Computed values

potassium perrhenate (#141); DFT (r2SCAN); computed band gap: 4.7 eV
K2O4Pd3 (#166); hybrid DFT (HSE06); computed band gap: 2.8 eV
tin(II) monofluorophosphate (#147); hybrid DFT (HSE06); computed band gap: 3.8 eV
CuAuS (Cmme); hybrid DFT (HSE06); computed band gap: 0.4 eV